DFT results

compound	space group	theory	result
Al2InGaTeSeS2	Pm	DFT-PBEsol	mean nearest-neighbour (NN) distance of indium for a coordination number of 4 2.621 Å; mean nearest-neighbour (NN) distance of aluminum for a coordination number of 4 2.440 Å
Al$_2$InGaTeSe$_3$	#6	rev-vdW-DF2	mean nearest-neighbour (NN) distance of indium for a coordination number of 4 2.751 Å; mean nearest-neighbour (NN) distance of aluminum for a coordination number of 4 2.534 Å
AlInGa2P3Sb	No. 6	DFT (r2SCAN)	mean nearest-neighbour (NN) distance of indium for a coordination number of 4 2.551 Å; mean nearest-neighbour (NN) distance of aluminum for a coordination number of 4 2.396 Å
ordered Al$_{1.5}$In$_{0.5}$O$_3$	#8	DFT (r2SCAN)	mean nearest-neighbour (NN) distance of indium for a coordination number of 4 2.119 Å; mean nearest-neighbour (NN) distance of aluminum for a coordination number of 4 1.827 Å
InGa$_3$TeSe$_2$S	#6	r2SCAN+D3(BJ)	mean nearest-neighbour (NN) distance of indium for a coordination number of 4 2.658 Å; mean nearest-neighbour (NN) distance of gallium for a coordination number of 4 2.483 Å
Tl2In2ZrTe4	P-1	DFT (r2SCAN)	mean nearest-neighbour (NN) distance of indium for a coordination number of 4 3.259 Å
ScIn2Ga4AlAs8	Pm	hybrid DFT (HSE06)	mean nearest-neighbour (NN) distance of indium for a coordination number of 4 2.599 Å; mean nearest-neighbour (NN) distance of scandium for a coordination number of 4 2.609 Å
In$_2$S$_3$	#9	DFT (r2SCAN)	mean nearest-neighbour (NN) distance of indium for a coordination number of 4 2.520 Å